r²SCAN+rVV10 run on K₂CoSe₂ [Ibam, #72] finished: rate of change of the band gap with pressure = -19.6 meV/GPa, theoretical change in band gap per unit volumetric strain = 0.53 eV, theoretical dE_g^dir/d ln V = 0.60 eV, logarithmic volume derivative of the magnetic moment = 0.19, B = 27.1 GPa
r²SCAN+rVV10 run on V(SH)S [P2₁/m, #11] finished: rate of change of the band gap with pressure = -6.9 meV/GPa, theoretical change in band gap per unit volumetric strain = 0.24 eV, theoretical dE_g^dir/d ln V = 0.08 eV, logarithmic volume derivative of the magnetic moment = 0.20, B = 34.6 GPa
r²SCAN+U+rVV10 run on Fe(AsF₃)₂(AsF₆)₂ [P2₁/c, #14] finished: rate of change of the band gap with pressure = -72.4 meV/GPa, theoretical change in band gap per unit volumetric strain = 1.35 eV, theoretical dE_g^dir/d ln V = 1.33 eV, logarithmic volume derivative of the magnetic moment = 0.00, B = 18.6 GPa
r²SCAN run on silver(II) sulfate (AgSO₄) [I4̄, #82] finished: rate of change of the band gap with pressure = 20.5 meV/GPa, theoretical change in band gap per unit volumetric strain = -0.54 eV, theoretical dE_g^dir/d ln V = -0.32 eV, logarithmic volume derivative of the magnetic moment = -0.24, B = 26.4 GPa
r²SCAN+rVV10 run on BaGa2Te2Se2 [Cccm] finished: rate of change of the band gap with pressure = -46.9 meV/GPa, theoretical change in band gap per unit volumetric strain = 1.32 eV, theoretical dE_g^dir/d ln V = 0.92 eV, B = 28.1 GPa
r²SCAN+rVV10 run on PbO2 [P21/m] finished: rate of change of the band gap with pressure = -89.9 meV/GPa, theoretical change in band gap per unit volumetric strain = 1.62 eV, theoretical dE_g^dir/d ln V = 1.42 eV, logarithmic volume derivative of the magnetic moment = 0.09, B = 18.1 GPa [experimental value: PbO2 (P42/mnm): bulk modulus 170 GPa]
r²SCAN+rVV10 run on Ba₅P₄ [Cmce, #64] finished: rate of change of the band gap with pressure = -49.2 meV/GPa, theoretical change in band gap per unit volumetric strain = 1.91 eV, theoretical dE_g^dir/d ln V = 1.17 eV, B = 38.8 GPa
r²SCAN run on KNaGeO₃ [Pna2₁, #33] finished: rate of change of the band gap with pressure = 73.8 meV/GPa, theoretical change in band gap per unit volumetric strain = -3.66 eV, theoretical dE_g^dir/d ln V = -3.69 eV, B = 49.7 GPa
r²SCAN+U run on FeAlTiO₅ [Cmc2₁, #36] finished: rate of change of the band gap with pressure = -1.5 meV/GPa, theoretical change in band gap per unit volumetric strain = 0.31 eV, theoretical dE_g^dir/d ln V = 0.18 eV, logarithmic volume derivative of the magnetic moment = 0.05, B = 200 GPa
r²SCAN+U run on ZnMnSiO₄ [Cmcm, #63] finished: rate of change of the band gap with pressure = -13.9 meV/GPa, theoretical change in band gap per unit volumetric strain = 2.08 eV, theoretical dE_g^dir/d ln V = 2.33 eV, logarithmic volume derivative of the magnetic moment = 0.07, B = 150 GPa
r²SCAN run on CaZnO2 [P3121] finished: rate of change of the band gap with pressure = 35.3 meV/GPa, theoretical change in band gap per unit volumetric strain = -3.96 eV, theoretical dE_g^dir/d ln V = -3.95 eV, B = 112 GPa
r²SCAN run on KHf₂(PO₄)₃ [R3̄c, #167] finished: rate of change of the band gap with pressure = 33.3 meV/GPa, theoretical change in band gap per unit volumetric strain = -4.36 eV, theoretical dE_g^dir/d ln V = -4.35 eV, B = 131 GPa